First-principles data

## Ag3AsSe4 in I-42m, neutral missing Ag atom (v_Ag)
r2SCAN results
change in net spin moment caused by a single vacancy: 0.00 Bohr magnetons

## ScGa(BO3)2 in R-3, neutral missing O atom (v_O)
r2SCAN results
change in net spin moment caused by a single vacancy: 0.00 Bohr magnetons

## sulvanite Cu3VS4 in P-43m, neutral missing S atom (Va_S)
r2SCAN results
change in net spin moment caused by a single vacancy: 0.00 Bohr magnetons

## SrAcMgAsO6 in P4/nmm, neutral missing O atom (v_O)
r2SCAN results
change in net spin moment caused by a single vacancy: 0.00 Bohr magnetons

## TiNiRh2 in P4_2/mmc, neutral missing Ti atom (v_Ti)
r2SCAN results
change in net spin moment caused by a single vacancy: 0.00 Bohr magnetons

## Si5As6O25 in P1, neutral missing O atom (v_O)
r2SCAN results
change in net spin moment caused by a single vacancy: 0.00 Bohr magnetons

## Sr2HfTaO6 in P2_1/c, neutral missing O atom (v_O)
r2SCAN results
change in net spin moment caused by a single vacancy: 1.26 Bohr magnetons

## Ru2TaWO8 in Imm2, neutral missing O atom (v_O)
r2SCAN results
change in net spin moment caused by a single vacancy: -0.01 Bohr magnetons